CdHg2Be2O5 in R3m
functional: LDA
remark: doubtful: it includes the strain energy of another functional's geometry
enthalpy of formation: -1.34 eV atom⁻¹

CaZnO2 in P-4m2
functional: PBEsol
enthalpy of formation: -2.14 eV atom⁻¹